compound & method & electrons' drift velocity at breakdown [10⁷ cm/s] \\
\hline
40 µm thick 2H-GaN layer with a doping concentration of 2 × 10¹⁵ cm⁻³ & PBE electron-phonon scattering with PBE bands corrected to HSE06, in an energy-diffusion equation & 1.15 \\
10 µm thick 3C-C layer with a doping concentration of 2 × 10¹⁵ cm⁻³ & PBE electron-phonon scattering with PBE bands corrected to HSE06, in an energy-diffusion equation & 1.79 \\